First-principles data

r2SCAN+rVV10 with HSE06 band edges predicts that I4/mmm Th2N2Te(102) on Pnma MoO3(100) has a valence band offset E_v(film) − E_v(substrate) of 3.46 eV and a conduction band offset E_c(film) − E_c(substrate) of 2.30 eV.
r2SCAN+rVV10 gives trigonal GeO2 (10-10) covered by AlPO4 (0001), coincidence cell 2 a shortest distance across the interface of 1.71 Å.
r²SCAN predicts that BaMg5Sn2 (Immm) has a cell volume per atom of 27.3 Å3/atom.
r2SCAN+rVV10 predicts that Ba2HfS4 (001) covered by BaTe (100) has an ideal work of separation of 0.876 J/m2, a shortest distance across the interface of 3.10 Å and an interface dipole potential of 0.657 eV.
r2SCAN+rVV10 with HSE06 band edges gives monolayer MoTe2 supported on TiSe2 (remark: this method failed a lab check: a barrier's change between two contacts, against spectra) an E_c − E_F at the interface of 1.37 eV and an E_F − E_v at the interface of 0.0108 eV.
r2SCAN+rVV10 gives Ge (110) covered by SrH2 (100), coincidence cell 2 an ideal work of separation of 1.28 J/m2, a shortest distance across the interface of 1.60 Å and an interface dipole potential of -0.721 eV.
r2SCAN+rVV10 gives La2O2Se (0001) covered by Cu (110) a shortest distance across the interface of 1.97 Å and an interface dipole potential of 1.71 eV.
r2SCAN+rVV10 predicts that R-3m TlSbTe2(10-11) on I-42d CuInSe2(110) has an ideal work of separation of 0.357 J/m2, a shortest distance across the interface of 2.60 Å and an interface dipole potential of -0.344 eV.
r2SCAN+rVV10 with HSE06 band edges gives CaO (100) grown on AlF3 (11-20), coincidence cell 2 a valence band offset E_v(film) − E_v(substrate) of 4.39 eV and a conduction band offset E_c(film) − E_c(substrate) of -1.04 eV.
r2SCAN+rVV10 with HSE06 band edges gives R-3m RbSmS2(0001) on Pbcn MgTe2O5(010) (remark: 4f levels left out) a valence band offset E_v(film) − E_v(substrate) of 2.69 eV and a conduction band offset E_c(film) − E_c(substrate) of 2.50 eV.
r2SCAN+rVV10 with HSE06 band edges predicts that Sb2Te3 (0001) grown on Y3TaO7 (110) has a valence band offset E_v(film) − E_v(substrate) of 2.92 eV and a conduction band offset E_c(film) − E_c(substrate) of -1.93 eV.
r2SCAN+rVV10 with HSE06 band edges gives Cmcm TiSi2(021) on Fm-3m MgO(100) (remark: this method failed a lab check: a barrier's change between two metals on one substrate) an E_c − E_F at the interface of 3.15 eV and an E_F − E_v at the interface of 3.54 eV.